Calculated properties

Calculations on an O atom (in C4H13N2O3Si; bonded to O and Si) of the adsorbed product of the step O-SiH(NMe2)2* + O3 → O-Si(NMe2)2(OOOH)* (earlier: SiH(NMe2)3 binds at O-H and loses NMe2 as HNMe2) on α-cristobalite SiO₂(101) surface with 4.9 single silanol groups per nm² (areal coverage of 0.61 per square nanometer) with PBEsol ΔSCF on r2SCAN+rVV10 geometries (remark: not checked against measurements; the product may have lower forms; less sure, as electrons probably drifted into a level that the hole pulls down) yield a core-level O 1s binding-energy shift (relative to O bonded to O in gaseous O3) of -3.29 eV.
With r2SCAN+rVV10 on rescaled r2SCAN geometries, we obtain for B bound to the Si vacancy in NbSi₂ (space group P6₂22) (B coordination: 7 Si + 5 Nb, vacancy E_f included, reference states: α-B (rhombohedral) and pure Si) (remark: not checked against measurements) a solution energy (without zero-point energy) of 1.68 eV.
With DFT (r2SCAN), we obtain for a La-for-Hf substitution adjacent to a H interstitial defect (La_Hf–Hᵢ) in HfZrO₄ (space group Pc) (polar o-phase, (001) planes stacked Hf/Zr/Hf/Zr, q = -2) (remark: such values missed their lab check) an initial-state O 1s binding-energy shift from the perfect crystal (one atom 3.1 Å from the defect's centre, the higher in value of 2 sorts there) of -0.15 eV, an initial-state O 1s binding-energy shift from the perfect crystal (mean over 2 atoms 3.3 Å from the defect's centre, the lower in value of 2 sorts there) of -0.46 eV, an initial-state O 1s binding-energy shift from the perfect crystal (one atom 3.3 Å from the defect's centre, the higher in value of 2 sorts there) of -0.34 eV, an initial-state O 1s binding-energy shift from the perfect crystal (one atom 3.4 Å from the defect's centre) of -0.13 eV, an initial-state O 1s binding-energy shift from the perfect crystal (one atom 3.5 Å from the defect's centre) of -0.54 eV and an initial-state O 1s binding-energy shift from the perfect crystal (one atom 4.3 Å from the defect's centre) of -0.50 eV.
Calculations on the aqueous oxidation of the Si-H bond of Si(OSiH₃)(SiH₃)₂-H (a cluster model of silicon's native oxide) by H₂O₂ with HF (3 additional explicit water molecules, 1 M preassociated etchant, stepwise oxidation) with PBE0-D3(BJ)/SMD//B3LYP-D4 (remark: this method missed its lab check) yield a Gibbs energy barrier at 25 °C (largest rise from the reactants or any minimum reached first) of 89.5 kJ/mol and a log10 of the Eyring rate per bond in s⁻¹ (25 °C, 1 mol/L of preassociated etchant) of -2.9.
With HSE06 on r2SCAN geometries, we obtain for an O atom (bonded to 1 In and 3 Zn; 2.79 Å from the defect) at interstitial H (charge +1; as a hydroxyl; nearest metals Zn at 2.3 Å, Zn at 2.4 Å, Zn at 2.5 Å, Zn at 2.5 Å and Zn at 2.8 Å) in indium zinc oxide (amorphous, 1 In per 5 Zn) (remark: such values missed their lab check; a learned potential made the glass) a quadrupole coupling C_Q of ¹⁷O of -1.87 MHz.
Calculations on the reaction Ni(acac)2* → Ni(acac)* + acac* on Al/Ni-terminated NiAl(110) precovered with 11.0 H per nm² (1.64 nm² cell, acac: acetylacetonate) with harmonic transition-state theory on optB88-vdW//rev-vdW-DF2 (remark: the same calculation in rev-vdW-DF2 missed its lab check on clean surfaces' barriers; the saddle has no imaginary mode on a rigid slab; DFT didn't follow the whole path; the saddle is mainly another motion than the bond's breaking; may be too fast, as any rise to the separated fragments isn't counted) yield a log10 of the forward rate constant in s⁻¹ (200 °C) of 9.5, a log10 of the forward rate constant in s⁻¹ (300 °C) of 10.2, a log10 of the forward rate constant in s⁻¹ (400 °C) of 10.6 and a log10 of the reaction probability per collision from the gas (300 °C, if the layer doesn't block it) of 0.0.
With PBEsol with a finer k-mesh on r2SCAN+rVV10 geometries, we obtain for a shorted capacitor of polar (Pca21) HfO2 (111) between Ru(0001) electrodes (6 cation planes thick, hcp Ru strained to fit the film, abrupt single-domain model, polarization counted from cubic fluorite, with 1 O added for each outermost cation at its top interface, at the bottom electrode) (remark: the same calculation in r2SCAN+rVV10 missed its lab check; includes any change in the interface's bonding) a change in the electron barrier on polarization switching (pointing away from the electrode minus toward it) of -0.13 eV.
Calculations on a Zr atom (in Cl3Zr; bonded to 3 Cl, and to 2 O of the surface) of the adsorbed product of the step ZrCl4 → ZrCl3* + Cl* on clean monoclinic HfO₂(1̄11) slab (areal coverage of 0.76 per square nanometer) with r2SCAN on r2SCAN+rVV10 geometries (remark: the product may have lower forms) yield a Bader charge of Zr (ground state) of 2.45 e, a Bader charge of Zr (with the core hole, counting its charge) of 2.41 e and an adsorbate's gain of Bader electrons with the core hole (which overstates the charge transfer) of 0.47.